## Cr4Ru (I4/m), (100) surface, 6.4 Å film
MACE-MPA-0 (machine-learned potential) results
surface formation energy: 2.87 J/m^2